beta-Si3N4 in P63/m, Rh on Si's site, charge 0, spin 1/2, about Cs symmetry, nucleus: N with 2 Si at 1.71 to 1.72 Å and 1 Rh at 1.84 Å, 1.84 Å from the atom with the most spin by HSE -> p-projected spin magnetization within the atom's PAW sphere 0.050 electrons